Calculated properties

* MoP (P-6m2, #187), interstitial nitrogen (N_i) diffusion, in the fastest direction, within the (001) plane: RPBE + harmonic transition-state theory on rescaled r2SCAN geometries and vibrations (remark: not checked against measurements; most of the impurity would be trapped at vacancies, so a measured diffusivity would be lower) log10 of the diffusion coefficient in m²/s at 100 °C -33.3, log10 of the diffusion coefficient in m²/s at 400 °C -21.1, log10 of the diffusion coefficient in m²/s at 800 °C -15.5, apparent activation energy of the diffusion coefficient at 400 °C 2.02 eV, log₁₀ of the diffusivity prefactor in m²/s at 400 °C -6.0
* Ti2CN (I41/amd, #141), interstitial chlorine (Cl_i) diffusion, at rest Cl takes a site of C and pushes that atom out, in the fastest direction, along [001]: PBEsol + harmonic transition-state theory on rescaled r2SCAN geometries and vibrations (remark: not checked against measurements; the lowest interstitial has a host atom off its site, which may take a high barrier to reach; in the undisturbed crystal it would dissolve less, bind to vacancies much more strongly and perhaps move faster; the small cell strains the interstitial, raising its energy; the small cell strains the saddle, raising its energy; a lower path may have been missed; most of the impurity would be trapped at vacancies, so a measured diffusivity would be lower; reaching this path from the most stable site may cost more) log10 of the diffusion coefficient in m²/s at 100 °C -69.7, log10 of the diffusion coefficient in m²/s at 400 °C -41.9, log10 of the diffusion coefficient in m²/s at 800 °C -29.0, apparent activation energy of the diffusion coefficient at 400 °C 4.63 eV, log₁₀ of the diffusivity prefactor in m²/s at 400 °C -7.2